DFT results

formula, space group, case, method, remark, result
the gas-phase reaction SnCl3(NMe2) → SnCl3 + NMe2, -, -, ωB97M(2)//PBE0-D3(BJ), not checked against measurements, "bond dissociation enthalpy, ΔH_298 256.8 kJ mol⁻¹"
cyclo[CH2CH2CH2CH2CHCH]* → cyclo[CH2CH2CH2CHCHCH]* + H* on the Si-terminated (110) surface of Mo3Si, -, -, harmonic transition-state theory on RPBE//rev-vdW-DF2, "the reactant is unbound in this method, so this means little", log10 of the forward rate constant in s⁻¹ at 200 °C 4.1; log10 of the forward rate constant in s⁻¹ at 300 °C 5.4; log10 of the forward rate constant in s⁻¹ at 400 °C 6.3
TaNiP, Pnma, "after r2SCAN structural relaxation, unit cell with b < a < c", LAK, -, mean Fermi velocity v_F 4.87 ×10⁵ m/s
gaseous aluminium trichloride dimer (Al2Cl6), -, "Al atom (bonded to 4 Cl; one of 2 alike), isolated molecule", r²SCAN+rVV10, -, shortest Al–Cl bond length 2.07 angstrom; Al-Cl bond length (max) 2.26 angstrom
α-quartz silicon dioxide, -, "nitrogen-for-oxygen substitution next to a phosphorus-for-silicon substitution, charge 0, C1 symmetry, local vibrational mode: the highest of 3, shared by the defect's P and N", r2SCAN, -, fractional contribution of the defect's nitrogen atom to the kinetic energy of the mode 0.76; fractional contribution of the defect's phosphorus atom to the kinetic energy of the mode 0.17; kinetic energy distribution (KED) fraction for one silicon atom 1.65 Å from the defect's nitrogen 0.03; angle between the c axis and the displacement of the defect N atom 50 °
H_O point defect in a-HfO2 sandwiched by Pt(111) contacts, -, "distance to the outermost electrode plane 1.9 Å, interface 1, neighbours: 2 Hf, 1 Pt, sheet density 9.9×10¹³ cm⁻²", LAK, one site in one model; the defect moves or rebonds away from this site; includes a wider rearrangement of the stack; run without spin; only its sign was checked against measurements, ΔSBH for electrons (positive = increase in effective work function) -0.25 eV
MoS2, P63/mmc, "2H polytype, in tension along [2-1-10], other stresses relaxed", r²SCAN+rVV10, this method missed its lab check; the structure may change to another form before the highest stress, ideal tensile strength (first maximum of the true stress) 18.3 GPa; ratio of theoretical strength to Young's modulus (σ_th/E) 0.085
gas-phase dissociative ionization e⁻ + nBuNH2 → nPr⁺ (rearranged) + CH2NH2 + 2 e⁻, -, parent molecule: butylamine, PBE0-D3(BJ)//ωB97X-D3(BJ), -, thermochemical threshold at 0 K 10.49 eV
hydroxylated m-ZrO2(-111) with 4.5 × 10¹⁴ bridging OH/cm², -, "tricarbonyl(trimethylenemethane)ruthenium adsorbed on a full inhibitor layer of butanethiol (bound by BuSH + OH* → C4H9S* + H2O; 3.0 per nm²), slab cell with a surface area of 1.33 nm²", ωB97M-V//r²SCAN+rVV10, not checked against measurements; includes a rearrangement of the surface, "energy of molecular adsorption, with negative values meaning bound -1.01 eV"
polar orthorhombic ZrO2 (space group 29) with cation-site Mn at 9.38% and compensating O vacancies on 4.69% of the O sublattice, -, "0 GPa, Zr29Mn3O61 quasirandom supercell, single configuration", LDA, a more distorted form of the stress-free polar phase is lower, "mean strain-clamped static permittivity, electronic plus ionic 28.6; ε_11^S (static, a = long axis) 22.5; b-axis static k value at fixed strain 26.8; low-frequency dielectric constant along [001], the polar axis, at constant strain 36.3"
wurtzite-type Al0.75Sc0.25N containing Zr at 6.25% of cation sites and charge-balancing cation vacancies at 2.08% of cation sites, -, "(0001)-oriented film at -2% biaxial strain, single Al32Sc12Zr3N48 special quasirandom structure, monodomain", r2SCAN, not checked against measurements, "piezoelectric stress constant e33 2.14 C m⁻²; piezoelectric stress constant e31 -0.71 C m⁻²; piezoelectric stress constant e15 -0.35 C m⁻²; effective thin-film piezoelectric coefficient e31,f -1.83 C m⁻²"
amorphous Al2O3 surface with 7.2 OH groups per nm² after Ru(tmm)(CO)3 reacts with O-H* to form O-Ru(CO)3(tmm·H)*, -, "reaction Ru(CO)3(tmm·H)* + H2 → Ru(CO)2(tmm·H)(H2)* + CO, at a gas pressure of 10 Pa, in a 1.11 nm² simulation cell", transition-state theory on HSE06-D3(BJ)//r²SCAN+rVV10, not checked against measurements; a higher saddle may lie on the way; a lower path may exist; one patch of a glass that a learned potential made; the ligand could probably leave far faster unaided; the precursor's own reaction is doubtful; the saddle covers only part of the step; the saddle may be that of another motion; the slab has a lower form; with estimated vibrations, "Arrhenius activation energy E_a with the adsorbed state as initial state, T = 250 °C 1.38 eV; log10(k/s⁻¹) from the adsorbed state at 250 °C 1.0; decadic logarithm of the reverse reaction rate constant, k in s⁻¹, at 250 °C 9.3; base-10 logarithm of the reactive sticking coefficient, 250 °C -11.5"
Sr in place of Pb at the 180° domain wall on (100) in tetragonal PbTiO3, -, "with a and b clamped to SrTiO3, charge 0, defect at (0, 0, 0) of the non-polar parent's cell, one defect per 65 Å² of wall, wall moving held flat", r²SCAN+rVV10, not checked against measurements, "domain-wall step barrier through the defect, easier direction 0.249 eV; activation energy for the domain wall to step through the defect (harder direction) 0.367 eV; overall migration barrier of the domain wall past the defect in the easier direction 0.442 eV; overall barrier to wall passage through the defect, higher-barrier direction 0.448 eV; domain-wall motion barrier without the defect, for the same wall area 0.317 eV"
"Pca21-phase ZrO2 with yttrium on 6.25% of its cation sites, 1.56% of its O sites vacant to compensate and a further 1.56% vacant without compensation", -, "zero stress, single Zr30Y2O62 SQS cell, homogeneous polarization switching with polar and spacer layers interchanged", PBEsol, the same calculation in r2SCAN+rVV10 missed its lab check; real films switch at far lower fields, "forward-switching intrinsic E_c, from the steepest gradient of the energy–polarization path 7.0 MV/cm; intrinsic coercive field from max. dE/dP along the path, backward switching 6.6 MV/cm"
gas-phase GaF3···SiH2Cl2 adduct formed prior to ligand exchange to GaClF2 and SiH2ClF, -, multiplicity: singlet, PW6B95-D3(BJ)//ωB97X-D3(BJ), not checked against measurements, enthalpy change from the free reactants at 298 K -54.4 kJ mol⁻¹
(CH3)3CN + O → CH3C(CH2)(CH3)N + OH reaction with all species adsorbed on Mo(110), -, -, r²SCAN+rVV10//rev-vdW-DF2, not checked against measurements, reaction energy at infinite separation of the adsorbed species 0.85 eV